DFT results

| Formula | Space group | Method | Result |
|---|---|---|---|
| cubic Ru3Al | Fm-3m | TM | mean atomic volume 14 Å³/atom |
| orthorhombic BeCd3SeTe3 | Pmm2 | MS-PBEl | electron effective mass m* 0.11 m_0 |
| tetragonal BaTiN2 | P4/nmm | DFT-r2SCAN | formation energy -1.6 eV/atom |
| trigonal Si7Ge9 | P3m1 | DFT-HSE06 | mean atomic volume 22 Å³/atom |
| tetragonal B3As2Sb | P-4m2 | DFT-r2SCAN | formation energy 0.1 eV/atom |
| orthorhombic Zn4S3Te | Amm2 | PET-MAD-S 1.6 (machine-learned potential) | formation energy -0.9 eV/atom |
| Ga5N3O3 | Pmm2 | MS0 | electron effective mass m* 0.23 m_0 |
| tetragonal ZnRh2NiC | P4/mmm | DFT-PBEsol | mean atomic volume 12 Å³/atom |